Calculated properties

[r2SCAN+rVV10] amorphous Al2O3 with 7.2 OH per nm², carrying the product of O-H* + RuCp2 → O-Ru(C5H5)* + CpH, reaction Ru(C5H5)* + H2 → RuH(C5H5)* + H* (with that H on an atom that held the fragment), 1.11 nm² cell (remark: not checked against measurements; one patch of a glass that a learned potential made; the slab has a lower form): transition-state energy referenced to the reactants at infinite separation = 0.82 eV, energy of the adsorbed products relative to the separated reactants = 0.13 eV